## orthorhombic SiS2 in Ibam, No. 72
Slack's formula on rev-vdW-DF2's elastic constants results
lattice thermal conductivity at 300 K by Slack's formula: 0.3 W/(m K)